Simulation summary

NiPtAuZn (space group P4/mmm), spins ferromagnetic by optPBE-vdW => enthalpy of formation -0.21 eV atom⁻¹